Simulation summary

clinopyroxene CaFeGe2O6 | r²SCAN+U | Neel temperature 21 K | mean field temperature 37 K | Curie Weiss temperature 17 K | magnon bandwidth 8.2 meV | fastest magnon speed 1.0 km/s | slowest magnon speed 0.80 km/s